First-principles data

| Compound | Symmetry | Theory | net magnetization [μB/atom] |
|---|---|---|---|
| ZnTl₂GeTe₄ | I4̄2m | r²SCAN+rVV10 | 0.00 |